Relaxed structures from a DFT study of these cases:
- an O vacancy with added 2 H near the interface of amorphous La2O3 on amorphous SiO2
- an O vacancy near the interface of amorphous La2O3 on amorphous SiO2

They can include metastable forms and reference structures, such as a clean host or a free molecule. Learned potentials proposed many of the starting structures, and made any amorphous part.

A periodic cell (H2La36O123Si35, charge +2), relaxed in r2SCAN:
196
Lattice="11 0 0 0 11 0 0 0 26.0342" pbc="T T T"
Si 1.359 3.906 0.056
La 4.899 10.405 0.115
O 5.699 8.063 0.216
O 0.931 8.239 0.321
La 1.326 0.859 0.503
O 7.403 10.787 0.577
O 9.975 0.397 0.792
La 8.705 3.002 0.771
O 0.107 3.266 0.85
O 2.715 3.338 0.816
La 10.313 6.471 0.913
O 2.987 10.404 1.089
La 2.811 7.032 1.377
O 6.16 3.27 1.548
O 8.786 4.98 2.174
O 5.368 10.535 2.437
La 7.255 8.957 2.486
O 0.905 6.099 2.571
O 9.52 8.287 2.556
O 8.616 2.03 2.82
O 1.295 0.934 2.904
La 6.495 5.306 2.864
O 4.125 5.719 2.881
La 10.048 0.034 3.286
La 2.729 3.819 3.331
La 6.369 1.499 3.45
O 2.721 8.277 3.386
La 3.113 10.603 3.502
O 4.096 2.204 4.058
O 6.414 7.472 4.056
La 9.658 3.891 4.209
La 0.215 7.569 4.215
O 7.903 10.278 4.336
O 7.006 3.999 4.59
O 1.003 3.631 4.873
O 0.358 9.849 4.887
O 10.096 1.643 5.034
La 4.022 7.139 4.957
O 3.587 4.906 5.57
O 10.035 5.781 5.618
O 6.274 1.368 5.785
La 1.213 1.484 5.816
O 3.002 10.697 5.976
O 1.826 7.345 6.08
La 7.41 8.558 6.096
La 5.32 3.452 6.193
La 8.449 1.015 6.485
La 1.437 5.112 6.754
O 5.251 8.182 6.857
La 1.306 9.414 7.061
O 8.724 3.107 7.581
O 10.587 0.177 7.711
O 1.496 2.784 7.731
La 8.8 5.611 7.741
O 7.378 10.307 7.669
La 4.849 10.581 7.681
O 8.897 7.937 7.785
O 6.257 4.96 8.057
O 4.999 2.035 8.303
O 10.903 5.238 8.591
O 2.778 9.954 8.659
O 2.893 5.416 8.843
La 4.828 6.81 9.007
La 10.559 2.812 9.184
La 9.302 9.83 9.168
La 7 2.983 9.266
La 3.157 2.967 9.387
O 5.166 9.145 9.785
O 8.863 1.363 10.042
O 8.571 4.538 10.137
La 1.144 6.1 10.418
O 0.147 8.609 10.541
O 1.126 3.71 10.745
O 2.586 1.244 10.923
La 2.775 9.825 10.874
O 6.113 6.593 11.115
O 3.163 7.308 11.118
O 8.482 9.841 11.436
O 4.156 3.838 11.541
O 6.516 2.444 11.593
La 6.329 8.886 11.66
La 8.024 5.365 12.11
La 8.501 1.161 12.223
Si 5.374 3.211 12.434
O 4.759 10.547 12.439
La 1.973 2.616 12.571
O 10.618 6.257 12.646
La 4.231 6.124 12.736
La 10.259 8.772 12.659
O 10.985 1.487 13.063
O 1.495 9.764 13.111
O 5.989 4.474 13.228
O 1.921 5.077 13.247
O 8.823 3.378 13.293
O 4.595 2.116 13.405
O 8.159 7.623 13.357
Si 4.678 0.507 13.701
Si 0.535 5.65 13.835
O 5.641 7.722 13.916
O 9.457 10.727 14.085
O 3.282 0.283 14.513
Si 10.568 0.811 14.478
Si 2.013 10.26 14.534
O 6.031 0.316 14.625
Si 7.105 7.75 14.579
O 10.724 4.545 14.741
Si 9.449 3.514 14.754
O 0.903 6.9 14.893
O 0.837 0.136 15.296
O 9.97 2.083 15.378
O 3.471 6.385 15.4
O 2.505 8.956 15.393
O 7.333 9.13 15.435
O 7.416 6.578 15.679
Si 2.185 7.42 15.711
O 8.275 4.072 15.765
Si 6.603 10.474 15.877
O 5.601 4.77 16.166
Si 7.218 5.142 16.337
Si 4.249 5.529 16.565
O 7.649 0.4 16.742
O 5.342 10.148 16.863
O 3.111 4.458 17.11
O 2.053 7.367 17.338
O 0.982 2.922 17.639
O 4.52 6.552 17.791
O 7.475 5.169 17.963
Si 7.97 1.218 18.061
O 9.629 1.565 18.114
O 7.197 2.601 18.173
Si 2.436 3.555 18.205
Si 3.29 7.443 18.384
Si 5.149 9.828 18.42
Si 10.945 2.189 18.539
O 3.329 2.284 18.563
O 3.85 8.914 18.679
Si 7.008 4.007 18.984
O 6.532 9.178 18.997
O 4.851 0.223 19.22
H 5.585 4.148 19.303
O 7.824 0.406 19.422
O 1.844 4.282 19.587
O 2.761 6.771 19.732
Si 3.78 1.268 19.75
Si 7.567 9.921 20.003
O 0.422 2.238 20.131
O 2.402 0.494 20.209
H 0.983 3.116 20.189
O 9.036 9.244 20.184
O 7.881 3.943 20.357
Si 2.453 5.487 20.611
O 4.333 2.166 20.955
O 3.805 4.806 21.123
O 10.981 10.85 21.099
Si 1.204 0.836 21.214
O 0.326 8.252 21.19
Si 10.2 9.398 21.314
O 6.786 10.079 21.383
O 1.394 5.921 21.745
Si 4.436 3.514 21.858
Si 7.56 3.756 21.953
O 5.954 3.834 22.18
O 2.834 8.043 22.2
Si 1.293 7.492 22.27
O 1.691 1.572 22.509
O 8.073 2.299 22.452
O 9.496 9.447 22.736
O 8.214 4.953 22.777
Si 6.256 10.093 22.885
O 4.698 9.691 23.016
O 3.593 3.285 23.206
Si 3.849 8.357 23.422
O 6.341 0.575 23.515
O 0.773 7.79 23.749
Si 2.523 2.194 23.833
O 4.902 7.193 23.755
O 7.13 9.06 23.757
Si 7.559 1.623 23.862
O 8.937 7.133 23.898
Si 8.709 8.707 23.936
Si 8.309 5.665 24.239
O 8.774 0.791 24.542
O 1.391 3.013 24.637
O 0.976 10.37 24.654
O 3.392 1.285 24.808
O 3.019 8.657 24.785
O 6.998 2.725 24.858
O 6.839 5.914 24.91
Si 1.322 8.859 24.939
Si 5.507 6.803 25.248
O 9.225 4.932 25.291
O 9.182 9.273 25.364
La 4.899 3.493 25.796
O 1.362 5.48 25.904
O 4.5 5.759 25.942
Si 8.833 10.801 25.881

A periodic cell (H2La36O123Si35), relaxed in r2SCAN:
196
Lattice="11 0 0 0 11 0 0 0 26.0342" pbc="T T T"
Si 1.388 3.873 0.081
La 4.887 10.42 0.085
O 5.762 8.07 0.226
O 0.957 8.165 0.324
La 1.334 0.834 0.516
O 7.4 10.831 0.603
O 9.97 0.388 0.818
La 8.714 2.968 0.767
O 0.125 3.25 0.881
O 2.746 3.377 0.884
La 10.326 6.422 0.881
O 2.99 10.362 1.117
La 2.81 7.001 1.384
O 6.163 3.259 1.563
O 8.795 4.965 2.183
La 7.255 8.949 2.437
O 5.375 10.527 2.45
O 0.908 6.061 2.578
O 9.524 8.28 2.569
O 8.624 2.021 2.843
La 6.495 5.291 2.84
O 4.128 5.704 2.922
O 1.309 0.915 2.952
La 10.049 0.013 3.296
La 2.727 3.805 3.348
La 6.378 1.483 3.432
O 2.705 8.252 3.404
La 3.129 10.574 3.501
O 6.409 7.474 4.029
O 4.124 2.22 4.096
La 9.656 3.876 4.205
La 0.212 7.546 4.207
O 7.902 10.273 4.321
O 7.014 4.008 4.591
O 0.999 3.61 4.897
O 0.338 9.816 4.914
O 10.098 1.622 5.046
La 4.02 7.12 4.962
O 3.576 4.895 5.601
O 10.041 5.767 5.619
O 6.283 1.351 5.787
La 1.206 1.465 5.835
La 7.405 8.555 6.05
O 3.005 10.675 5.968
O 1.823 7.329 6.096
La 5.317 3.434 6.17
La 8.452 1.013 6.497
La 1.431 5.096 6.769
O 5.247 8.185 6.839
La 1.309 9.395 7.069
O 8.731 3.115 7.567
O 7.371 10.289 7.647
O 10.59 0.15 7.7
La 8.803 5.608 7.733
O 8.892 7.927 7.736
La 4.858 10.577 7.656
O 1.473 2.771 7.76
O 6.264 4.971 8.046
O 4.986 2.037 8.287
O 10.901 5.237 8.606
O 2.774 10.02 8.656
O 2.895 5.406 8.85
La 4.833 6.795 9.017
La 9.299 9.795 9.138
La 10.538 2.827 9.223
La 6.99 2.995 9.247
La 3.148 2.956 9.403
O 5.154 9.133 9.772
O 8.808 1.36 10.003
O 8.576 4.528 10.132
La 1.155 6.104 10.438
O 0.093 8.525 10.467
O 1.127 3.696 10.755
La 2.875 9.849 10.864
O 2.63 1.254 10.962
O 6.13 6.577 11.092
O 3.187 7.302 11.122
O 8.479 9.816 11.382
O 6.476 2.472 11.55
O 4.111 3.857 11.562
La 6.357 8.852 11.66
La 8.024 5.364 12.119
La 8.432 1.135 12.19
Si 5.351 3.228 12.423
O 4.873 10.605 12.361
La 1.958 2.616 12.601
O 10.624 6.273 12.639
La 10.263 8.754 12.616
La 4.216 6.137 12.791
O 10.946 1.425 12.878
O 1.551 9.673 13.018
O 8.807 3.355 13.224
O 5.982 4.492 13.199
O 1.906 5.087 13.23
O 4.609 2.122 13.405
O 8.157 7.642 13.353
Si 4.74 0.506 13.668
Si 0.523 5.654 13.844
O 5.652 7.76 13.889
O 9.458 10.685 13.984
Si 10.573 0.781 14.327
O 3.329 0.205 14.414
Si 2.046 10.204 14.443
O 6.079 0.312 14.592
Si 7.107 7.772 14.594
Si 9.414 3.492 14.704
O 10.682 4.53 14.68
O 0.888 6.873 14.924
O 0.871 0.141 15.1
O 9.989 2.044 15.22
O 2.484 8.924 15.348
O 3.455 6.368 15.4
O 7.344 9.149 15.447
O 7.389 6.552 15.64
O 8.211 4.041 15.669
Si 2.181 7.397 15.741
Si 6.647 10.525 15.905
O 5.558 4.751 16.106
Si 7.17 5.107 16.305
Si 4.182 5.443 16.58
O 7.662 0.493 16.719
O 5.372 10.191 16.857
O 3.045 4.386 17.042
O 2.082 7.39 17.361
O 0.892 2.904 17.587
O 4.498 6.476 17.788
Si 0.027 1.501 17.896
O 9.481 2.084 17.924
O 7.441 5.125 17.913
Si 8.022 1.404 18.017
O 6.924 2.578 18.209
Si 2.257 3.519 18.164
Si 3.335 7.436 18.406
Si 5.181 9.902 18.431
O 3.291 2.362 18.616
O 3.945 8.894 18.645
Si 6.903 4.012 18.972
O 6.585 9.306 19.021
O 4.818 0.276 19.203
H 5.509 4.311 19.311
O 7.977 0.504 19.356
O 1.814 4.424 19.47
Si 3.735 1.319 19.765
O 2.837 6.833 19.793
Si 7.648 10.073 19.989
O 9.066 9.32 20.239
O 2.438 0.533 20.315
O 7.771 3.966 20.355
H 0.759 3.114 20.507
Si 2.423 5.482 20.55
O 0.376 2.238 20.625
O 4.413 2.179 20.964
O 3.722 4.774 21.175
O 0.312 8.225 21.194
Si 1.189 0.979 21.259
Si 10.261 9.446 21.344
O 0.086 10.821 21.276
O 6.852 10.27 21.381
O 1.397 5.931 21.727
Si 4.423 3.511 21.873
Si 7.509 3.776 21.942
Si 1.303 7.488 22.245
O 2.844 8.053 22.213
O 5.92 3.914 22.252
O 7.993 2.311 22.467
O 1.861 1.333 22.688
O 8.217 4.948 22.784
O 9.542 9.393 22.778
Si 6.29 10.112 22.857
O 4.737 9.682 22.993
O 3.655 3.224 23.274
Si 3.865 8.368 23.411
O 6.349 0.538 23.624
O 7.143 9.017 23.685
O 4.905 7.199 23.787
O 0.809 7.782 23.751
Si 7.546 1.634 23.881
Si 2.603 2.107 23.886
Si 8.716 8.685 23.94
O 8.949 7.107 24.014
Si 8.303 5.63 24.251
O 8.787 0.834 24.574
O 1.467 2.933 24.714
O 3.045 8.69 24.788
O 0.952 10.341 24.776
O 7.001 2.724 24.904
O 6.827 5.873 24.929
Si 1.34 8.825 24.949
O 3.493 1.296 24.962
O 9.208 4.877 25.308
Si 5.526 6.809 25.265
O 9.127 9.281 25.386
La 4.909 3.505 25.768
O 1.362 5.445 25.902
Si 8.826 10.816 25.887
O 4.519 5.786 25.997

A periodic cell (H2La36O123Si35, charge +1, net moment 1 μB), relaxed in r2SCAN:
196
Lattice="11 0 0 0 11 0 0 0 26.0342" pbc="T T T"
Si 1.352 3.894 0.072
La 4.895 10.425 0.082
O 5.725 8.085 0.221
O 0.954 8.218 0.311
La 1.323 0.849 0.485
O 7.397 10.809 0.578
O 9.967 0.4 0.797
La 8.702 2.996 0.769
O 2.718 3.337 0.827
O 0.106 3.27 0.891
La 10.314 6.468 0.9
O 2.994 10.412 1.085
La 2.807 7.031 1.383
O 6.129 3.274 1.547
O 8.779 4.986 2.174
O 5.369 10.547 2.43
La 7.246 8.969 2.466
O 0.895 6.105 2.574
O 9.519 8.296 2.556
O 8.606 2.035 2.828
La 6.479 5.312 2.835
O 1.29 0.922 2.913
O 4.11 5.721 2.902
La 10.044 0.035 3.285
La 2.722 3.816 3.33
La 6.359 1.51 3.438
O 2.715 8.283 3.391
La 3.121 10.608 3.491
O 6.4 7.483 4.039
O 4.079 2.199 4.07
La 9.649 3.897 4.202
La 0.202 7.571 4.216
O 7.896 10.281 4.333
O 6.989 4.018 4.575
O 0.997 3.635 4.873
O 0.331 9.844 4.906
O 10.095 1.647 5.033
La 4.014 7.141 4.96
O 3.579 4.908 5.583
O 10.026 5.782 5.619
O 6.28 1.383 5.778
La 1.212 1.485 5.812
O 2.997 10.692 5.973
O 1.817 7.346 6.085
La 7.405 8.557 6.077
La 5.321 3.462 6.19
La 8.448 1.017 6.482
La 1.433 5.112 6.759
O 5.248 8.187 6.854
La 1.302 9.416 7.067
O 8.724 3.112 7.577
O 10.587 0.18 7.714
O 1.492 2.782 7.734
La 8.801 5.614 7.748
O 7.372 10.305 7.655
La 4.849 10.58 7.676
O 8.891 7.938 7.769
O 6.258 4.967 8.056
O 4.997 2.038 8.298
O 10.903 5.237 8.598
O 2.779 9.972 8.661
O 2.894 5.418 8.847
La 4.83 6.811 9.024
La 10.555 2.812 9.19
La 9.297 9.821 9.159
La 6.998 2.988 9.265
La 3.156 2.966 9.393
O 5.163 9.146 9.792
O 8.846 1.365 10.031
O 8.566 4.542 10.139
La 1.152 6.099 10.432
O 0.127 8.578 10.511
O 1.127 3.7 10.744
O 2.61 1.249 10.934
La 2.818 9.835 10.877
O 6.121 6.595 11.118
O 3.177 7.303 11.127
O 8.482 9.832 11.415
O 4.143 3.845 11.548
O 6.5 2.442 11.579
La 6.342 8.878 11.678
La 8.03 5.371 12.125
La 8.483 1.155 12.216
Si 5.367 3.213 12.43
O 4.796 10.565 12.426
La 1.971 2.617 12.583
O 10.62 6.264 12.646
La 10.264 8.766 12.645
La 4.233 6.13 12.771
O 10.986 1.448 12.995
O 1.52 9.735 13.078
O 5.993 4.478 13.212
O 1.914 5.084 13.232
O 8.828 3.371 13.262
O 4.598 2.119 13.408
O 8.163 7.638 13.373
Si 4.702 0.508 13.704
Si 0.531 5.651 13.84
O 5.653 7.74 13.921
O 9.461 10.705 14.04
Si 10.574 0.792 14.424
O 3.297 0.261 14.489
Si 2.028 10.236 14.506
O 6.054 0.322 14.622
Si 7.112 7.767 14.606
Si 9.438 3.501 14.737
O 10.711 4.536 14.716
O 0.901 6.888 14.906
O 0.843 0.118 15.237
O 9.975 2.059 15.307
O 3.461 6.362 15.406
O 2.511 8.934 15.366
O 7.346 9.151 15.455
O 8.244 4.056 15.718
O 7.41 6.572 15.682
Si 2.19 7.405 15.726
Si 6.647 10.521 15.905
O 5.584 4.76 16.132
Si 7.197 5.123 16.328
Si 4.215 5.47 16.578
O 7.685 0.481 16.724
O 5.387 10.192 16.887
O 3.092 4.391 17.077
O 2.071 7.386 17.348
O 1.003 2.82 17.636
O 4.503 6.5 17.796
O 7.453 5.124 17.945
Si 8.011 1.341 18.046
O 9.519 1.984 18.065
O 6.984 2.562 18.232
Si 2.37 3.509 18.196
Si 0.06 1.713 18.338
Si 3.314 7.438 18.396
Si 5.188 9.859 18.445
O 3.369 2.334 18.65
O 3.913 8.9 18.661
Si 6.916 4.004 18.988
O 6.575 9.222 19.029
O 4.88 0.237 19.252
H 5.509 4.258 19.302
O 7.976 0.421 19.361
O 1.808 4.346 19.512
Si 3.811 1.286 19.8
O 2.783 6.804 19.759
Si 7.636 9.986 19.994
O 0.401 2.088 20.114
H 0.715 3.023 20.195
O 9.062 9.236 20.218
O 2.478 0.479 20.289
O 7.766 3.96 20.378
Si 2.43 5.466 20.556
O 4.411 2.149 21.022
O 3.775 4.776 21.095
O 0.05 10.8 21.145
Si 1.19 0.898 21.157
O 0.333 8.205 21.191
Si 10.247 9.387 21.325
O 6.863 10.221 21.381
O 1.41 5.897 21.739
Si 4.414 3.526 21.879
Si 7.499 3.775 21.97
O 2.854 8.022 22.2
O 5.908 3.9 22.285
Si 1.316 7.46 22.257
O 1.653 1.604 22.502
O 7.996 2.307 22.465
O 8.21 4.95 22.792
O 9.551 9.418 22.759
Si 6.288 10.098 22.858
O 4.737 9.663 22.961
O 3.551 3.313 23.228
Si 3.871 8.354 23.404
O 6.333 0.539 23.595
O 0.811 7.77 23.747
O 7.154 9.025 23.695
Si 2.483 2.196 23.811
O 4.911 7.187 23.779
Si 7.537 1.622 23.879
Si 8.73 8.694 23.932
O 8.97 7.118 23.953
Si 8.318 5.653 24.251
O 8.778 0.812 24.548
O 1.363 2.992 24.67
O 0.961 10.355 24.683
O 3.364 1.288 24.793
O 3.045 8.691 24.768
O 6.985 2.713 24.896
O 6.854 5.918 24.939
Si 1.342 8.846 24.926
O 9.228 4.904 25.301
Si 5.526 6.815 25.266
O 9.155 9.278 25.372
La 4.882 3.502 25.763
O 1.363 5.468 25.919
Si 8.826 10.811 25.876
O 4.528 5.776 25.987

A periodic cell (H2La36O123Si35, charge +2), relaxed in r2SCAN:
196
Lattice="11 0 0 0 11 0 0 0 26.0342" pbc="T T T"
Si 1.317 3.975 0.013
La 4.89 10.445 0.116
O 5.676 8.101 0.189
O 0.95 8.29 0.335
La 1.303 0.938 0.457
O 7.374 10.855 0.63
O 9.961 0.406 0.804
La 8.676 3.039 0.774
O 0.068 3.291 0.78
O 2.667 3.411 0.796
La 10.277 6.532 0.917
O 2.982 10.519 1.074
La 2.779 7.028 1.379
O 6.097 3.287 1.542
O 8.765 5.004 2.187
La 7.238 8.975 2.497
O 5.344 10.527 2.456
O 0.87 6.119 2.579
O 9.514 8.312 2.558
O 8.596 2.058 2.826
O 1.278 0.999 2.897
La 6.473 5.307 2.869
O 4.106 5.726 2.878
La 10.052 0.058 3.273
La 2.719 3.817 3.322
La 6.35 1.504 3.441
O 2.707 8.292 3.378
La 3.075 10.622 3.485
O 4.078 2.205 4.069
O 6.403 7.476 4.055
La 9.644 3.907 4.213
La 0.208 7.587 4.219
O 7.909 10.275 4.347
O 6.99 4.012 4.601
O 0.999 3.651 4.872
La 4.013 7.149 4.949
O 0.398 9.883 4.861
O 10.099 1.655 5.035
O 3.59 4.915 5.572
O 10.02 5.791 5.628
O 6.28 1.371 5.779
La 1.222 1.499 5.793
O 3.021 10.707 5.984
O 1.818 7.349 6.077
La 7.412 8.53 6.097
La 5.315 3.448 6.196
La 8.453 0.992 6.471
La 1.442 5.114 6.753
O 5.258 8.162 6.861
La 1.325 9.43 7.053
O 8.736 3.077 7.588
O 10.589 0.141 7.717
O 1.508 2.772 7.73
O 7.382 10.289 7.663
La 4.864 10.57 7.668
La 8.803 5.583 7.753
O 8.873 7.907 7.809
O 6.261 4.931 8.074
O 5.009 2.009 8.307
O 10.914 5.212 8.594
O 2.814 9.9 8.658
O 2.908 5.405 8.843
La 4.846 6.788 9.012
La 10.57 2.785 9.186
La 9.306 9.794 9.172
La 7.013 2.944 9.267
La 3.173 2.962 9.384
O 5.197 9.104 9.815
O 8.874 1.317 10.051
O 8.592 4.502 10.131
La 1.151 6.082 10.414
O 0.143 8.536 10.546
O 1.154 3.676 10.744
O 2.635 1.214 10.91
La 2.855 9.798 10.872
O 6.133 6.542 11.138
O 3.183 7.27 11.146
O 8.515 9.777 11.46
O 6.554 2.447 11.604
O 4.177 3.808 11.574
La 6.37 8.822 11.686
La 8.048 5.312 12.11
La 8.513 1.103 12.226
O 4.843 10.532 12.418
Si 5.406 3.189 12.459
La 2.001 2.567 12.563
O 10.647 6.198 12.631
La 10.303 8.716 12.669
La 4.245 6.088 12.757
O 10.989 1.464 13.043
O 1.56 9.752 13.08
O 8.864 3.317 13.255
O 6.01 4.449 13.268
O 1.924 4.994 13.3
O 4.653 2.076 13.43
O 8.208 7.53 13.437
Si 4.769 0.466 13.698
Si 0.533 5.594 13.845
O 5.679 7.693 13.951
O 9.52 10.668 14.101
O 3.398 0.197 14.53
Si 10.618 0.776 14.464
Si 2.083 10.232 14.508
O 6.166 0.275 14.575
Si 7.133 7.68 14.635
Si 9.442 3.454 14.732
O 10.67 4.537 14.766
O 0.904 6.865 14.879
O 0.928 0.148 15.241
O 9.984 2.035 15.376
O 3.478 6.343 15.406
O 2.529 8.908 15.36
O 7.397 9.064 15.494
O 8.182 3.947 15.68
Si 2.188 7.383 15.693
O 7.36 6.494 15.761
Si 6.75 10.476 15.852
O 5.544 4.67 16.236
Si 7.168 5.016 16.324
O 7.879 0.442 16.605
Si 4.191 5.46 16.593
O 5.521 10.277 16.894
O 2.977 4.452 17.098
O 2.05 7.351 17.318
O 0.745 2.996 17.672
O 4.483 6.472 17.823
Si 8.688 0.841 17.897
O 7.565 4.89 17.936
O 10.313 0.623 17.989
Si 2.219 3.519 18.117
O 9.046 2.57 18.307
Si 3.3 7.466 18.343
Si 5.168 9.914 18.413
Si 10.723 2.096 18.534
O 3.898 8.934 18.528
O 3.166 2.34 18.585
H 6.595 2.682 18.694
Si 7.724 3.602 18.87
O 6.491 9.262 19.117
O 4.749 0.285 19.172
O 7.943 0.422 19.24
O 1.694 4.439 19.547
Si 3.655 1.291 19.742
O 2.747 6.882 19.729
H 1.031 3.867 20.012
Si 7.58 10.039 20.033
O 0.269 2.186 20.068
O 2.32 0.526 20.237
O 8.995 9.289 20.26
O 8.074 3.916 20.395
Si 2.467 5.615 20.624
O 4.318 2.19 20.896
O 3.788 4.807 20.969
Si 1.037 1.043 21.091
O 0.27 8.27 21.215
O 10.948 10.89 21.194
Si 10.192 9.466 21.366
O 6.843 10.439 21.392
Si 4.431 3.543 21.769
O 1.411 5.976 21.77
Si 7.574 3.756 21.953
O 5.961 3.897 22.004
O 2.799 8.107 22.18
Si 1.263 7.559 22.289
O 1.601 1.758 22.407
O 7.998 2.282 22.471
O 8.202 4.946 22.799
O 9.5 9.482 22.797
O 4.69 9.744 22.88
Si 6.235 10.198 22.855
O 3.601 3.372 23.132
Si 3.829 8.451 23.378
O 6.27 0.606 23.65
Si 2.46 2.302 23.726
O 4.856 7.269 23.731
O 7.09 9.094 23.654
O 0.772 7.837 23.778
Si 7.506 1.662 23.91
O 8.879 7.162 23.901
Si 8.655 8.737 23.937
Si 8.257 5.694 24.247
O 8.73 0.842 24.588
O 1.381 3.162 24.569
O 3.304 1.379 24.721
O 3.016 8.795 24.744
O 0.903 10.422 24.688
O 6.968 2.811 24.86
O 6.765 5.935 24.868
Si 1.313 8.926 24.951
Si 5.454 6.849 25.218
O 9.161 4.991 25.328
O 9.068 9.29 25.392
La 4.839 3.534 25.771
O 1.302 5.553 25.911
O 4.437 5.807 25.902
Si 8.794 10.834 25.911

A periodic cell (H2La36O123Si35, charge +2), relaxed in r2SCAN:
196
Lattice="11 0 0 0 11 0 0 0 26.0342" pbc="T T T"
Si 1.294 3.972 0.014
La 4.839 10.473 0.106
O 5.633 8.132 0.168
O 0.902 8.28 0.309
La 1.263 0.926 0.454
O 7.321 10.907 0.62
O 9.911 0.427 0.797
La 8.639 3.04 0.776
O 0.035 3.275 0.75
O 2.637 3.423 0.818
La 10.241 6.53 0.912
O 2.934 10.489 1.083
La 2.737 7.052 1.378
O 6.073 3.317 1.561
O 8.749 5.006 2.193
La 7.208 9.001 2.488
O 5.31 10.547 2.46
O 0.837 6.129 2.581
O 9.483 8.319 2.562
O 8.571 2.068 2.839
O 1.245 0.994 2.892
La 6.467 5.328 2.889
O 4.093 5.752 2.871
La 10.028 0.067 3.274
La 2.718 3.84 3.329
La 6.322 1.517 3.445
O 2.666 8.3 3.389
La 3.049 10.628 3.483
O 4.049 2.207 4.081
O 6.388 7.502 4.051
La 9.64 3.917 4.211
La 0.187 7.598 4.224
O 7.885 10.288 4.346
O 6.981 4.037 4.623
O 0.996 3.663 4.876
La 3.998 7.169 4.948
O 0.369 9.892 4.875
O 10.094 1.668 5.037
O 3.593 4.935 5.574
O 10.003 5.795 5.637
O 6.272 1.39 5.782
La 1.217 1.506 5.787
O 3.014 10.699 5.99
O 1.805 7.354 6.085
La 7.417 8.529 6.094
La 5.313 3.463 6.216
La 8.443 1.002 6.466
La 1.442 5.118 6.76
O 5.265 8.16 6.859
La 1.325 9.437 7.061
O 8.735 3.07 7.612
O 10.589 0.158 7.73
O 1.512 2.768 7.73
O 7.39 10.293 7.66
La 4.867 10.561 7.674
La 8.803 5.58 7.767
O 8.867 7.905 7.826
O 6.267 4.923 8.089
O 5.018 2.001 8.323
O 10.919 5.209 8.606
O 2.827 9.886 8.666
O 2.918 5.386 8.844
La 4.857 6.78 9.011
La 10.573 2.773 9.192
La 9.31 9.805 9.17
La 7.017 2.93 9.292
La 3.174 2.94 9.389
O 5.219 9.088 9.807
O 8.88 1.31 10.069
O 8.597 4.494 10.15
La 1.18 6.071 10.418
O 0.212 8.558 10.562
O 1.165 3.671 10.758
O 2.629 1.195 10.922
La 2.85 9.775 10.882
O 6.155 6.527 11.145
O 3.218 7.246 11.132
O 8.546 9.768 11.464
O 6.562 2.389 11.628
O 4.196 3.771 11.576
La 6.394 8.816 11.673
La 8.066 5.3 12.124
La 8.536 1.077 12.247
O 4.852 10.511 12.402
Si 5.415 3.146 12.47
La 2.013 2.56 12.568
La 4.287 6.076 12.75
O 10.713 6.208 12.671
La 10.347 8.71 12.674
O 0.026 1.397 13.021
O 8.925 3.303 13.237
O 1.652 9.638 13.165
O 6.032 4.411 13.264
O 1.995 5.002 13.307
O 4.645 2.036 13.445
O 8.247 7.529 13.416
Si 4.813 0.424 13.698
Si 0.602 5.579 13.866
O 5.721 7.694 13.947
O 9.583 10.619 14.131
O 6.27 0.265 14.497
Si 10.678 0.74 14.462
O 3.51 0.072 14.603
Si 7.18 7.685 14.621
Si 2.149 10.17 14.585
Si 9.51 3.426 14.713
O 10.759 4.481 14.753
O 0.953 6.793 14.973
O 1.008 0.159 15.24
O 10.037 2.006 15.353
O 3.554 6.355 15.44
O 2.485 8.879 15.549
O 7.455 9.062 15.487
O 8.267 3.947 15.662
O 7.42 6.492 15.738
Si 2.227 7.322 15.785
Si 6.84 10.498 15.807
O 5.634 4.628 16.166
Si 7.242 5.011 16.296
Si 4.254 5.353 16.542
O 7.955 0.464 16.576
O 5.593 10.349 16.831
O 3.063 4.254 16.873
O 2.114 7.154 17.433
O 0.79 2.974 17.661
Si 8.73 0.875 17.888
O 7.623 4.907 17.909
O 4.523 6.259 17.865
O 10.346 0.643 18.003
Si 2.261 3.537 18.044
O 9.091 2.599 18.308
O 4.013 8.85 18.331
Si 5.201 9.935 18.323
Si 3.45 7.369 18.373
Si 10.771 2.11 18.572
H 1.358 5.566 18.555
H 6.63 2.715 18.665
O 3.166 2.474 18.773
Si 7.766 3.625 18.857
O 4.665 0.268 19.069
O 1.746 4.859 19.122
O 6.505 9.312 19.079
O 7.939 0.474 19.214
Si 3.644 1.265 19.778
O 3.034 6.955 19.867
Si 7.569 10.098 20.016
O 0.285 2.165 20.092
O 2.305 0.497 20.238
O 8.98 9.347 20.254
O 8.082 3.956 20.384
Si 2.478 5.63 20.557
O 3.549 4.517 20.871
O 4.396 2.018 20.985
Si 1.038 1.052 21.104
O 0.235 8.288 21.181
O 10.944 10.905 21.253
Si 10.171 9.493 21.371
O 6.802 10.483 21.365
O 1.406 6.024 21.672
Si 4.402 3.441 21.752
Si 7.514 3.805 21.918
O 5.897 3.978 21.869
Si 1.239 7.587 22.249
O 2.754 8.176 22.172
O 1.643 1.726 22.427
O 7.906 2.33 22.456
O 8.114 4.985 22.798
O 9.47 9.464 22.796
Si 6.196 10.234 22.832
O 4.651 9.783 22.867
O 3.663 3.311 23.17
Si 3.791 8.491 23.366
O 6.23 0.631 23.642
O 7.048 9.118 23.619
Si 2.476 2.276 23.748
O 4.816 7.302 23.709
O 0.741 7.828 23.746
Si 7.45 1.702 23.902
O 8.815 7.176 23.945
Si 8.602 8.753 23.936
Si 8.187 5.705 24.259
O 8.684 0.89 24.578
O 1.405 3.167 24.568
O 2.976 8.813 24.736
O 0.852 10.418 24.679
O 3.287 1.351 24.772
O 6.908 2.841 24.861
O 6.693 5.936 24.88
Si 1.269 8.921 24.928
Si 5.394 6.879 25.204
O 9.095 4.989 25.329
O 9.002 9.329 25.385
La 4.806 3.581 25.794
O 1.26 5.551 25.917
O 4.358 5.851 25.88
Si 8.74 10.873 25.898
